Computed values

amorphous InGaZnO4 with a low mass density of 4.75 g cm⁻³, O atom (bonded to 2 In and 1 Ga; 2.60 Å from the defect) at interstitial H (charge -1; as a hydroxyl; nearest metals In at 2.6 Å, Zn at 2.7 Å, In at 2.7 Å, Ga at 3.0 Å and Ga at 3.1 Å) by r2SCAN (remark: such values missed their lab check; a learned potential made the glass; metals trap two of the electrons, and in HSE06 such forms are almost never as stable as charge +1) -> quadrupole coupling C_Q of ¹⁷O 5.69 MHz, field-gradient asymmetry η 0.23